r2SCAN + transition-state theory with r2SCAN vibrations predicts that V_CaV_Si in rhombohedral CaSi2 (calcium disilicide) (R-3m) (remark: this method missed its lab check on diffusion in compounds; a lower path may exist; uses lower magnetic states in which it wasn't relaxed) has a lg D of the migrating defect in the [001] direction (c axis), D in cm² s⁻¹, 300 °C of -27.1.